HISS run on TaMn (110) surface [Pm-3m], 8.6 Å thick film finished: calculated band-gap energy = 0.00 eV
PBEsol run on ZrNiGe [P6₃mc] finished: calculated band-gap energy = 0.00 eV
GW (G0W0 from PBE) run on B₂AsP [P-4m2] finished: calculated band-gap energy = 1.77 eV
HSE06 run on In2BiTe [Cmcm], (001) surface, 15.3 Å film finished: calculated band-gap energy = 0.00 eV
HSE06 run on Sc₅Bi₄Se (001) surface [I4/mmm], 14.6 Å thick film finished: calculated band-gap energy = 0.00 eV
r²SCAN run on Ca₆Sn₂O [Fm-3m] finished: calculated band-gap energy = 0.44 eV
PBEsol run on CaPt₆B₂ (10-11) surface [P6/mmm], 14.4 Å thick film finished: calculated band-gap energy = 0.00 eV
rev-vdW-DF2 run on HfMoSn₂Se₈ [C2/m] finished: calculated band-gap energy = 0.00 eV
HSE12s run on Cs₂PdTeO₆ (11-20) surface [P-3m1], 9.6 Å thick film finished: calculated band-gap energy = 3.59 eV
r²SCAN+D3(BJ)-ATM run on YSe2 [P-1] finished: calculated band-gap energy = 1.78 eV
HSE06 run on K₂CdO₂ [Pbcn] finished: calculated band-gap energy = 2.70 eV
r²SCAN run on ZrAuGa [F-43m] finished: calculated band-gap energy = 0.79 eV